{"compound": "In5Sn2Bi4(001)", "space_group": "P2/m, no. 10", "system": "11.0 Å film", "method": "WC", "remark": "doubtful", "N(E) within ~0.2 eV of EF [states/eV per atom]": 0.478}
{"compound": "NiCuZnAl", "space_group": "F-43m", "system": "(110) surface, 6.1 Å film", "method": "vdW-DF3-opt1", "N(E) within ~0.2 eV of EF [states/eV per atom]": 0.414}
{"compound": "SrIr2CuGa4", "space_group": "R-3m", "system": "(11-20) surface, 10.6 Å film", "method": "r2SCAN", "N(E) within ~0.2 eV of EF [states/eV per atom]": 0.435}
{"compound": "Nb3Au2", "space_group": "I4/mmm", "system": "(110) surface, 7.2 Å film", "method": "r2SCAN+SOC", "N(E) within ~0.2 eV of EF [states/eV per atom]": 0.776}